Simulation summary

We ran HSE06 on r2SCAN geometries on an In atom (bonded to 6 O; 3.08 Å from the defect) at interstitial H (charge +1; as a hydroxyl; nearest metals Ga at 2.4 Å, Zn at 2.5 Å, Zn at 2.7 Å, Zn at 2.8 Å and Ga at 2.9 Å) in InGaZnO4 (amorphous) (remark: such values missed their lab check, which had only other elements; a learned potential made the glass; includes a lasting rearrangement of the glass) and found that its C_Q(¹¹⁵In) is -79 MHz.
We ran HSE06 on r2SCAN geometries on an In atom (bonded to 5 O at 2.11 to 2.31 Å) in amorphous In-Ga-Zn oxide (In:Ga:Zn = 3:1:2) (defect-free, quenched sample 5) (remark: such values missed their lab check, which had only other elements; a learned potential made the glass) and found that its C_Q(¹¹⁵In) is -164 MHz.